DFT results

[DFT (LDA)] Sc2CoPb (P4/mmm): calculated band gap = 0.00 eV